First-principles data

Within RPBE-D3//r²SCAN+rVV10, OH adsorbed on hydroxylated wurtzite ZnO(10-10), with 3.0 terminal OH, 3.0 bridging OH and 3.0 H2O per nm² (coverage 0.75 per nm², reacted: OH2 (with H from the surface, unbound)) (remark: not checked against measurements; other products may be lower) is found to have a reactive adsorption energy from the gas (negative if exothermic) of -0.91 eV.

Within ωB97M-V//ωB97X-D3(BJ), gaseous TaCl2(NH2) (name: amidodichlorotantalum) (remark: not checked against measurements; a ground state's spin is unsure) is found to have an anion vertical detachment energy of 1.10 eV.

The band of the antisymmetric deformation of SiH3 bonded to Si (4 modes per cell) at the reacting site after the step Si2H6(g) → SiH3* + SiH3* (at the two atoms of one dimer (bare Si and bare Si)) on otherwise H-terminated Si0.25Ge0.75(001)-(2×1) (supercell cross-section 2.5 nm²) was studied in r²SCAN+rVV10 (remark: the product may have lower forms), where its harmonic wavenumber (intensity-weighted mean) equals 935 cm-1 and its harmonic wavenumber with D in place of H equals 670 cm-1.

Sn(NMe2)4 adsorbed on bare InP(110) (non-dissociative adsorption, θ = 0.68 nm⁻²) was studied in r²SCAN+rVV10 (remark: partly dissociated, with a bond stretched by over 18%; at best metastable, as a reacted form is lower in r2SCAN+rVV10), where its shortest bond from adsorbate Sn to surface P equals 2.60 Å, its shortest bond from adsorbate N to surface In equals 2.25 Å, its largest change in Sn-N bond length on adsorption equals 0.374 Å, its largest change in C-N bond length on adsorption equals -0.024 Å and its largest change in C-H bond length on adsorption equals 0.020 Å.

the product complex of the gas-phase protolysis Cu(acac)2 + HI → Cu(acac)I + Hacac (doublet; Hacac: acetylacetone (enol), acac: acetylacetonate) was studied in ωB97X-D3(BJ), where its entropy at 298 K and 1 bar relative to the separated reactants equals -128.4 J/(mol K), its total Hirshfeld charge on the first reactant's atoms equals 0.26 e and its net spin population on the first reactant's atoms equals 0.85.

Within harmonic transition-state theory on optB88-vdW//rev-vdW-DF2, the bimolecular surface reaction of Zn(C2H5)2F and RuF4 adsorbates to Ru(C2H5)F4 and Zn(C2H5)F adsorbates on the (0001) face of ruthenium (remark: the same calculation in rev-vdW-DF2 missed its lab check on barriers; only an estimate, as no saddle converged) is found to have a log10 of the forward rate constant in s⁻¹ (200 °C, per site at unit coverages) of 6.9, a log10 of the forward rate constant in s⁻¹ (300 °C, per site at unit coverages) of 7.9, a log10 of the forward rate constant in s⁻¹ (400 °C, per site at unit coverages) of 8.6 and a log10 of the backward rate constant in s⁻¹ (300 °C, per site at unit coverages) of 4.0.

Pentakis(dimethylamido)tantalum adsorbed on amorphous Al2O3 with 7.2 OH per nm² (1.11 nm² cell) was studied in r²SCAN+rVV10 (remark: crowded by its periodic images; includes a rearrangement of the surface; one patch of a glass that a learned potential made; the slab has a lower form), where its change in the cell's dipole moment on adsorption (positive if its positive end points outward) equals 0.28 e Å, its zero-point correction to the adsorption energy equals 0.15 eV and its harmonic entropy of adsorption (250 °C, 1 bar) equals -275 J/(mol K).

A freestanding 0.43-nm-thick (110)-oriented thin film of Al3Sc (Pm-3m) (3 atomic layers thick, Al-terminated top and bottom, current in the [001] direction at 300 K) was studied in RPBE on rescaled r²SCAN geometries (remark: not checked against measurements; functionals differ widely on its moments), where its ballistic conductance per width (Fermi level shifted by -0.2 eV) equals 3.83 G₀/nm, its ballistic conductance per width (Fermi level shifted by -0.1 eV) equals 4.35 G₀/nm, its ballistic conductance per width (Fermi level shifted by +0.1 eV) equals 4.06 G₀/nm and its ballistic conductance per width (Fermi level shifted by +0.2 eV) equals 3.84 G₀/nm.

Within harmonic transition-state theory on RPBE//rev-vdW-DF2, the surface reaction Al(iPr-amd)(CH3)2(ads) → Al(CH3)2(ads) + iPr-amd(ads) on CoAl(110) (Al/Co termination) (iPr-amd: N,N'-diisopropylacetamidinate) (remark: the reactant is unbound in this method, so this means little) is found to have a log10 of the forward rate constant in s⁻¹ (200 °C) of 13.0, a log10 of the forward rate constant in s⁻¹ (300 °C) of 13.1 and a log10 of the forward rate constant in s⁻¹ (400 °C) of 13.1.

Within DFT-r2SCAN, an additional Ca atom in organosilicate glass (SiCOH) containing one CH3 group for every three Si (charge state +1, averaged over the lowest-energy site in each cell) (remark: this method missed its lab check; the glass is a bond-switching model) is found to have a distance from Ca to its nearest atom of 2.18 Å.

Within r²SCAN + T-matrix and Boltzmann transport, the As_Ga defect in monoclinic Ga2O3 (direction-averaged, octahedral Ga position, defect charge +2, N_defect = 1 x 10^20 cm^-3, carrier scattering of phonons omitted) (remark: this method missed its lab check on dopants that give free carriers; the defect's scattering is probably a little low) is found to have a lattice thermal conductivity at 300 K (free paths limited by boundaries to 20 nm) of 5.68 W/(m K), a lattice thermal conductivity at 300 K (free paths limited by boundaries to 100 nm) of 9.26 W/(m K) and a lattice thermal conductivity at 300 K (free paths limited by boundaries to 1000 nm) of 14.1 W/(m K).

Within DFT-r2SCAN, the Σ5 (430)/(100)[001] asymmetric tilt grain boundary in fcc Ir is found to have a shortest Ir-Ir distance of 2.45 Å.

adsorbed N(CH3)3 on Pt(111) was studied in r²SCAN+rVV10//rev-vdW-DF2 (remark: the same calculation in rev-vdW-DF2 missed its lab check on binding energies), where its harmonic free energy of adsorption at 10 Pa (200 °C) equals -0.40 eV, its harmonic free energy of adsorption at 10 Pa (300 °C) equals -0.14 eV and its harmonic free energy of adsorption at 10 Pa (400 °C) equals 0.12 eV.

the reaction RuH2(CO)2(g) + e⁻ → RuH2(CO)⁻(g) + CO(g) was studied in PBE0-D3(BJ)//ωB97X-D3(BJ) (remark: not checked against measurements), where its thermochemical threshold energy at 0 K equals 0.80 eV.

Within RPBE//rev-vdW-DF2, the elementary step *BO → *B + *O on Mo(110) is found to have an activation barrier from the adsorbed reactant of 1.12 eV.

Within rev-vdW-DF2, Ni in place of one Rh atom 0.8 Å below the Si-terminated MnP-type RhSi(011) surface (axes b < a < c) (remark: this method missed its lab check on pure metals) is found to have a substitution energy (Ni taken from ferromagnetic solid Ni, Rh returned to solid Rh) of 0.49 eV and a segregation energy (from the like site 3.3 Å deep, negative if this site is favored) of -0.10 eV.